Experiment gives ZnSnAs2 (I-42d) a hole mass of 0.35 m_e. We ran r²SCAN+rVV10 on chalcopyrite ZnSnAs2 (space group I-42d) and found that its DOS effective mass of electrons m_de is 0.03 m_0, its minimum directional electron effective mass is 0.03 m_0, its largest principal value of the conduction-band effective mass tensor is 0.04 m_0, its interband spacing to the next-higher band at the electron band edge is 1.05 eV, its hole density-of-states effective mass is 1.17 m_0 and its m_h* along the lightest direction is 0.36 m_0.